Calculated properties

| compound | system | method | remark | transition-state energy (relative to the separated reactants) [eV] | activation barrier (from the adsorbed state) [eV] | reaction energy (from the separated reactants to the adsorbed products) [eV] | reaction energy (from the separated reactants to the separated products) [eV] |
|---|---|---|---|---|---|---|---|
| amorphous SiO2 with a methylated surface, used as a model of SiOCH, having 2.8 Si-CH3 and 1.4 OH per square nanometer | reaction O-[C3H9Si]* + AlEt3 → O-AlEt2* + [C3H9Si]Et (AlEt3 = triethylaluminium) at a full inhibitor layer of (dimethylamino)trimethylsilane (bound by SiMe3(NMe2) + H* → SiC3H9* + C2H7N; 0.7 per nm²), 1.45 nm² cell | r2SCAN+rVV10 | not checked against measurements; one patch of a glass that a learned potential made; the slab may have a lower form | 0.76 | 1.59 | -1.05 | -0.68 |